Simulation summary

## VWN2 (P4/mmm)
r²SCAN+rVV10 results
net magnetic moment: 0.35 μB per atom

## hcp Ni (P63/mmc), +0.8% uniaxial strain along [1-100]
LDA results
net magnetic moment: 0.65 μB per atom
measured: unstrained Ni (fcc, Fm-3m): saturation moment per atom 0.61 μB

## Fe2AsI, free-standing 2D crystal, +1% uniaxial strain in its plane, at right angles to a shortest lattice vector, other dimensions held
rVV10 results
net magnetic moment: 1.28 μB per atom

## Co3Au3Sn2 (R3m), at 4 GPa
optB88-vdW results
net magnetic moment: 0.44 μB per atom

## Ba2FeNbO6 (barium iron niobium oxide) (P4/mmm), spins ferromagnetic
GGA-PBEsol results
net magnetic moment: 0.41 μB per atom

## CaMn2Sb2 (P-3m1), at 6 GPa
r²SCAN results
net magnetic moment: 0.00 μB per atom

## CoAl3 (R-3m)
GGA-PBE results
net magnetic moment: 0.14 μB per atom

## VTaO4 (vanadium tantalum oxide) (Pnc2)
HSE results
net magnetic moment: 0.33 μB per atom

## NaCrO2 (sodium chromium oxide) (C2/m), -1.5% biaxial strain in the (001) plane
GGA-PBEsol results
net magnetic moment: 0.00 μB per atom

## YMn2Sb2 (yttrium manganese antimonide) (P-3m1)
revPBE results
net magnetic moment: 0.00 μB per atom

## CaMnSO2 (P4/mmm), at 4 GPa
revTPSS results
net magnetic moment: 0.00 μB per atom

## intermetallic PrAu2Cd (Fm-3m), +1.5% biaxial strain in the (001) plane
GGA-PBEsol results
remark: not the ground state
net magnetic moment: 0.58 μB per atom

## Hf2TiCr2Ge3 (Cmcm)
GGA-PBE results
net magnetic moment: 0.30 μB per atom

## intermetallic Ni2MnIn (P4/mmm)
GGA-PBEsol results
net magnetic moment: 1.04 μB per atom
measured: Ni2MnIn (Fm-3m): saturation moment per atom 1.1 μB

## Zr2V3N5 (zirconium vanadium nitride) (R-3m), -0.75% uniaxial strain along [0001]
LDA results
net magnetic moment: 0.00 μB per atom

## LiCrS2 (C2/m)
rSCAN results
net magnetic moment: 0.00 μB per atom